First-principles data

Q: What does r²SCAN give for a (100)-oriented ordered CuIn0.5Al0.5Se2 surface (I-42m) (5.7 Å slab)?
A: The calculated lowest direct band-gap energy E_dir is 1.124 eV.